PBE0-D3(BJ) predicts that gaseous Al(OiPr)3 has a Al-O distance (centre to ligand) of 1.684 Å, an intrinsic atomic orbital charge on the central Al of 1.41 e and a Bader charge on the central Al of 2.52 e. r²SCAN predicts that an O atom (bonded to 1 In, 1 Ga and 1 Zn; 2.93 Å from the defect) at an O vacancy holding two H (charge +2; as one H on metal and a hydroxyl; the missing O was bonded to 3 In; nearest metals In at 2.0 Å, In at 2.1 Å, In at 2.3 Å, Zn at 3.1 Å and In at 3.2 Å) in amorphous InGaZnO4 (remark: such values missed their lab check; a learned potential made the glass) has a quadrupole coupling C_Q of ¹⁷O of 3.95 MHz and a field-gradient asymmetry η of 0.30. r²SCAN predicts that the recoil ejection of Cl from the surface of clean Mo(110) surface after addition of 3.6 Cl/nm² (outermost Cl atom with 3 Cl-Mo bonds to the surface, recoil along the outward surface normal, 0.84 nm² cell, 0 K) has a mean length of its Cl-Mo bonds to the surface (before the kick) of 2.57 Å, a Bader charge of the kicked Cl (before the kick) of -0.62 e and a mean Bader charge of the Mo bonded to it (before the kick) of 0.13 e. r2SCAN+rVV10 predicts that trichloro(cyclopentadienyl)hafnium adsorbed on a full inhibitor layer of acetylacetone (enol) (bound by Hacac → C5H7O2* + ½ H2; 2.5 per nm²) on bare Ru(0001) (1.57 nm² cell) (remark: not checked against measurements) has a molecular adsorption energy (negative if bound) of -0.76 eV. PBE0-D3(BJ)//ωB97X-D3(BJ) gives the gas-phase dissociation ZrCl(NMe2)2 → ZrCl(NMe2) + NMe2 (remark: not checked against measurements; a ground state's spin is unsure) a bond dissociation energy at 0 K of 3.91 eV. B3LYP-D4/C-PCM with no outer waters predicts that [Pb(C6H5O7)(H2O)2]⁻ in aqueous solution (roughly square pyramidal, singlet, ligand bound by 1 alcohol OH and 2 carboxyl O, protonated at coordinated alcohol O; ligand, in any protonation state: citrate) has a shortest bond length from Pb to the ligand's carboxyl O of 2.364 Å, a longest bond length from Pb to the ligand's carboxyl O of 2.458 Å, a bond length from Pb to the ligand's alcohol OH of 2.470 Å, a shortest bond length from Pb to water of 2.686 Å and a longest bond length from Pb to water of 2.770 Å. r2SCAN+rVV10 predicts that the reaction ZrCl4 → ZrCl3* + Cl* (dissociative adsorption) on bare Si(100), with buckled dimers (p(2×2)) (computational cell spanning 1.18 nm^2) has a zero-point correction to the adsorption energy before reaction of 0.04 eV and a zero-point correction to the reaction energy (from the separated reactants to the product) of 0.04 eV. transition-state theory on r2SCAN+rVV10 predicts that one H2O molecule in a-HfSiO4 (remark: not checked against measurements; a learned potential made the glass; for the intact gas, which may also react with the glass; uncertain by an order of magnitude or more; a real film may be far more permeable; in some cells a lower path may be missing, or the barrier is only a lower bound for its path, or the gas only turns or shifts at the saddle, or one of the path's saddles is unconfirmed, so the barrier may be too low) has a log10 of the permeability in mol/(m s Pa) (dilute gas, 200 °C, median over 5 cells) of -20.1, a log10 of the permeability in mol/(m s Pa) (dilute gas, 400 °C, median over 5 cells) of -18.8 and a log10 of the permeability in mol/(m s Pa) (dilute gas, 900 °C, median over 5 cells) of -17.4. HSE06-D3//r2SCAN+rVV10 predicts that AlMeCl2 adsorbed on α-cristobalite SiO2(101) with 4.9 single silanols per nm² (coverage 0.61 per nm², intact) (remark: the same calculation in r2SCAN+rVV10 missed its lab check; counts from the monomer, though the vapour can be largely dimers) has an adsorption energy (negative if bound) of -1.66 eV. PBEsol on r2SCAN geometries gives Zr-site Al (AlZr) in hexagonal B2Zr in P6/mmm (remark: not checked against measurements; may not be converged with the cell's size) a solution energy (against bulk Al and bulk Zr) of 3.56 eV. DLPNO-CCSD(T)/CBS//B3LYP-D4 plus ωB97M-V/SMD solvation predicts that the reaction of Si(NH2)(OH)2-NH2 (SiN cluster model) with liquid water to break the Si-N bond (3 additional explicit water molecules, pure water, associative mechanism) (remark: this method missed its lab check; ωB97M-V's Si-N barriers are far below those from measured etch rates) has a Gibbs energy barrier at 25 °C (largest rise from the reactants or any minimum reached first) of 65.1 kJ/mol and a log10 of the Eyring rate per bond in s⁻¹ (25 °C, in pure water) of 1.4. HSE predicts that near-interfacial V_O defect with one N atom added, a-Al2O3 on a-InGaZnO4 (a-Al2O3 side of interface 2, d = 0.4 Å) (remark: one site in one model; includes a wider rearrangement of the stack; not checked against measurements) has a binding energy (positive if bound) relative to a free N atom (charge +1 before and after) of 4.16 eV. r²SCAN gives an O atom (bonded to 1 In, 1 Ga and 2 Zn; 3.88 Å from the defect) at interstitial H (charge +1; as a hydroxyl; nearest metals Zn at 2.2 Å, Ga at 2.4 Å, Zn at 2.4 Å, In at 2.6 Å and In at 2.8 Å) in amorphous 2:1:1 indium-gallium-zinc oxide (remark: not checked against measurements; a learned potential made the glass; without the cell's charged background, about 0.2 eV higher per unit of positive charge; with the core hole its sign may differ) an initial-state O 1s binding-energy shift (relative to its element's mean in the defect-free film) of 0.39 eV and an initial-state O 1s binding-energy shift (relative to the same atom without the defect) of 0.05 eV. B2GP-PLYP-D3(BJ)//ωB97X-D3(BJ) gives the gas-phase dissociation SnCl2(py) → SnCl(py) + Cl (py: pyridine) (remark: not checked against measurements) a bond dissociation energy at 0 K of 4.08 eV. r²SCAN gives a Ga atom (bonded to 5 O; 3.86 Å from the defect) at interstitial H (charge -1; as H on metal; nearest metals In at 1.7 Å, In at 3.1 Å, In at 3.2 Å, Ga at 3.4 Å and Ga at 3.5 Å) in amorphous In-Ga-Zn oxide (In:Ga:Zn = 2:2:1) (remark: not checked against measurements; a learned potential made the glass; usually not the lowest form at this charge; includes a lasting rearrangement of the glass; without the cell's charged background, about 0.2 eV higher per unit of positive charge; with the core hole its sign may differ) an initial-state Ga 1s binding-energy shift (relative to its element's mean in the defect-free film) of -0.02 eV and an initial-state Ga 1s binding-energy shift (relative to the same atom without the defect) of 0.04 eV. HSE gives interstitial H near the interface of pseudomorphic Si0.5Ge0.5 on Si(001) (1.4 Å into the Si0.5Ge0.5 from interface 1, bonded to 1 Ge + 1 Si at charge +1, bonded to 1 Si at charge -1) (remark: one site in one model; its depth differs with its charge; this method missed its lab check) a transition level above valence band of Si0.5Ge0.5 (+1/-1) of 0.21 eV, a transition level below conduction band of Si0.5Ge0.5 (+1/-1) of 0.53 eV, a transition level above valence band of Si (+1/-1) of 0.72 eV and a transition level below conduction band of Si (+1/-1) of 0.41 eV. r²SCAN predicts that the H–H complex (H_i–H_i) in zinc-blende GeSi in F-43m (an ordered alloy, charge 0, C2v symmetry, local vibrational mode: the 2nd highest of 4, mainly a rattling of the whole H2 molecule) has a harmonic wavenumber of 699 cm-1, a harmonic wavenumber (64-site cell, one k-point) of 726 cm-1 and a harmonic wavenumber (D in place of H at both of the defect's H) of 503 cm-1. rev-vdW-DF2//r2SCAN+rVV10 gives the ligand transfer F* + AlCl3 → Cl* + AlFCl2, which hands Cl to a top Zr atom (originally bonded to 6 F) on (100) surface of β-ZrF4 (in-plane supercell area: 1.54 nm2) (remark: not checked against measurements) an adsorption energy before reaction (negative if bound) of -1.32 eV, a reaction energy (from the separated reactants to the separated products) of 0.03 eV, a reaction energy (from the separated reactants to the adsorbed products, before desorption) of -1.40 eV and a desorption energy of the gaseous product of 1.43 eV. harmonic transition-state theory on rev-vdW-DF2 predicts that the elementary step Al(N(CH3)2)F* → N(CH3)2* + AlF* on RuAl(100) (Al termination) (remark: this method missed its lab check on barriers) has a log10 of the forward rate constant in s⁻¹ (200 °C) of 2.3, a log10 of the forward rate constant in s⁻¹ (300 °C) of 4.3, a log10 of the forward rate constant in s⁻¹ (400 °C) of 5.7 and a log10 of the backward rate constant in s⁻¹ (300 °C, per site at unit coverages) of 9.9. rev-vdW-DF2 gives Ta in place of one Al atom in the top plane of the Al-terminated γ-TiAl(110) surface (indices of the four-atom cell) a height of Ta above the clean surface's top atoms of 0.03 Å, a displacement of Ta from the lattice site of 0.03 Å, a distance from Ta to the nearest Ti of 2.70 Å, a distance from Ta to the nearest Al of 2.75 Å, a Bader charge of Ta of -0.83 e and a largest displacement of a host atom of 0.12 Å. r²SCAN predicts that V_O in an W(110)/a-Al2O3/W(110) stack with 6.2 extra O atoms per nm² (in the a-Al2O3 dielectric, 3.6 Å from the terminating plane of the electrode at interface 2, first shell of 3 Al, density per area 8.8×10¹³ cm⁻²) (remark: one site in one model; only metastable here; not checked against measurements) has a formation energy at the electrode's Fermi level (against O2 molecules) of 6.91 eV, a scavenging energy to move this site's O into the electrode (negative if favourable) (between the electrode's inner atoms) of 7.29 eV and an energy to move this site's O to the nearer interface (negative if favourable) of 2.81 eV. r2SCAN+rVV10 gives antipolar orthorhombic Pbca ZrO2 with a zinc cation fraction of 9.38% and a compensating oxygen-vacancy concentration of 4.69% of O sites (0 GPa, Zr29Zn3O61 quasirandom supercell, single configuration) a volume per cation site of 33.51 Å³. HSE06 on r2SCAN geometries predicts that a Ga atom (bonded to 4 O; 3.59 Å from the defect) at interstitial H (charge -1; as H on metal; nearest metals In at 1.8 Å, Zn at 2.0 Å, In at 2.8 Å, Ga at 2.9 Å and Zn at 3.2 Å) in amorphous 1:3:2 indium-gallium-zinc oxide (remark: such values missed their lab check; a learned potential made the glass; usually not the lowest form at this charge) has a quadrupole coupling C_Q of ⁷¹Ga of 9.9 MHz. r2SCAN+rVV10 gives Ag on Au(110) in pseudomorphic registry (remark: this method missed its lab check on wetting) an energy per atom to add monolayer 1 from the unstrained bulk metal (negative if it wets) of -0.16 eV, an energy per atom to add monolayer 2 from the unstrained bulk metal of 0.03 eV, an energy per atom to add monolayer 3 from the unstrained bulk metal of -0.05 eV, a change in surface energy from the first monolayer, against the bulk metal of -0.22 J/m², a binding energy per atom of the first monolayer against free atoms (positive if bound) of 3.33 eV and an energy per atom to bury the first monolayer under the substrate's top layer of -0.01 eV. PBEsol ΔSCF on r2SCAN geometries gives Sb on Si's site in Si2N2O in Cmc21 (charge +1, atom: Si with 1 O at 1.62 Å and 3 N at 1.70 to 1.74 Å, 3.1 Å from the defect) (remark: such values missed their lab check; the frozen core may make Si's shifts 10 to 20% too large) a core-level Si 2p binding-energy shift (relative to the perfect crystal) of 0.76 eV. PBEsol ΔSCF on r2SCAN+rVV10 geometries gives a Ti atom (in Cl3Ti; bonded to 3 Cl, and to 3 Rh of the surface) of the adsorbed product of the step TiCl4 → TiCl3* + Cl* on clean Rh(111) (coverage 1.01 × 10¹⁴ cm⁻²) (remark: not checked against measurements; the product may have lower forms; less sure for a transition metal in a compound) a core-level Ti 2p3/2 binding-energy shift (relative to Ti bonded to 4 Cl in gaseous TiCl4, after adding the adsorbate-free surface's work function) of -4.31 eV. DD-PBE0 on r2SCAN+rVV10 geometries gives TiO2:Al (rutile, 2 Al_Ti + 1 V_O in 16 f.u.) (lowest arrangement found, (110) film at -2% biaxial strain, space group Fmm2) (remark: not checked against measurements; the rutile cell can't hold a distortion that may lower it; for one orientation of the dopants) a calculated band gap of 3.48 eV. harmonic transition-state theory on optB88-vdW//rev-vdW-DF2 gives the reaction SiH2Cl2* → SiHCl2* + H* on W(110) (remark: the same calculation in rev-vdW-DF2 missed its lab check on barriers; it probably has a faster way to split) a log10 of the forward rate constant in s⁻¹ (200 °C) of 12.9, a log10 of the forward rate constant in s⁻¹ (300 °C) of 12.9, a log10 of the forward rate constant in s⁻¹ (400 °C) of 13.0, a log10 of the backward rate constant in s⁻¹ (300 °C, per site at unit coverages) of 10.5 and a log10 of the reaction probability per collision from the gas (300 °C) of 0.0. ωB97X-D3(BJ) gives gaseous HfCl4(PH3) (name: tetrachloro(phosphine)hafnium) a shortest Hf-Cl distance (center to ligand) of 2.338 Å, a longest Hf-Cl distance (center to ligand) of 2.350 Å, a Hf-P distance of 2.793 Å, a smallest Cl-Hf-Cl angle of 100 degrees, a largest Cl-Hf-Cl angle of 117 degrees and a smallest Cl-Hf-P angle of 79 degrees. ωB97M-V/SMD//B3LYP-D4 predicts that Si-Si bond oxidation in an aqueous medium with HO2⁻ as the oxidant (silicon represented by a Si(OH)F2-SiH3 cluster) (stepwise oxidation mechanism, 3 additional explicit waters, etchant concentration 1 mol/L) (remark: this method missed its lab check) has a Gibbs energy barrier at 25 °C (largest rise from the reactants or any minimum reached first) of 34.9 kJ/mol and a log10 of the Eyring rate per bond in s⁻¹ (25 °C, 1 mol/L of etchant) of 6.7. ωB97M-V/SMD//B3LYP-D4 gives Hf-O bond breaking by H2SO4(aq) in HfO2 modeled as a Hf(OH)3-OHf(OH)3 cluster (with 3 extra waters treated explicitly, 1 mol L⁻¹ preassembled etchant, metal first coordinates the incoming group) (remark: this method missed its lab check; the metal has fewer neighbors than in many solids, so may react far more easily than its film; the metal may hold too few waters; ωB97M-V's barriers on metals are below measured ones; forms with a further bridge, which can be much lower, were left out) a gas-phase electronic part of the Gibbs energy barrier at 25 °C of 101.8 kJ/mol, a continuum solvation part of the Gibbs energy barrier at 25 °C of -43.4 kJ/mol, a zero-point part of the Gibbs energy barrier at 25 °C of -1.2 kJ/mol, a thermal enthalpy part of the Gibbs energy barrier at 25 °C of -1.5 kJ/mol and an entropic (-TΔS) part of the Gibbs energy barrier at 25 °C of 2.7 kJ/mol. HSE06 + transition-state theory with r2SCAN prefactors gives oxygen vacancy in amorphous indium–gallium–zinc oxide (In:Ga:Zn atomic ratio 1:1:2) (structure 2, 162 atoms per cell) (remark: a learned potential made the glass; not checked against measurements) a log10 of the defect's diffusivity in cm²/s (charge +2, at 100 °C) of -19.9, a log10 of the defect's diffusivity in cm²/s (charge +2, at 200 °C) of -15.8, a log10 of the defect's diffusivity in cm²/s (charge +2, at 300 °C) of -13.3 and a log10 of the defect's diffusivity in cm²/s (charge +2, at 400 °C) of -11.5.